Computed values

Formula & Symmetry & System & Functional & Mean nearest-neighbour (NN) spacing [Å] & Thickness d from the bottommost to the topmost atom [Å] & Average layer-to-layer distance [Å] \\
\hline
Hf$_{3}$Zr$_{2}$S$_{9}$Te & Cm & free-standing 2D crystal, 2 layers & HSE06+D3 & 2.554 & 9.696 & 6.231 \\